First-principles data

At the HSE06 level, an O vacancy with added 2 H near the interface of amorphous HfO2 on amorphous SiO2 (1.5 Å into the amorphous SiO2 from interface 1) (remark: one site in one model; the passivant doesn't stay bonded at the defect; includes a wider rearrangement of the stack; an unsure charge correction; its depth differs with its charge; this method missed its lab check) shows an E_t − E_v (+4/+2), a-HfO2 of 2.51 eV.

At the HISS level, interstitial O near the interface of amorphous HfO2 on amorphous Al2O3 (1.7 Å into the amorphous Al2O3 from interface 1, bonded to 2 Al + 1 Hf at charge +2, bonded to 3 Al at charge -2) (remark: one site in one model; includes a wider rearrangement of the stack; its depth differs with its charge; the same calculation in HSE06 missed its lab check) shows an E_t − E_v (0/-2), a-HfO2 of 2.64 eV.

According to HSE06+D3(BJ), W_Hf near the amorphous HfO2/WSe2 monolayer heterointerface (within a-HfO2, 5.9 Å beyond interface 1, first shell of 7 O) (remark: one site in one model; this method missed its lab check) has an E_t − E_v (+1/0), a-HfO2 of 2.93 eV and an E_c − E(+1/0), amorphous HfO2 of 2.62 eV.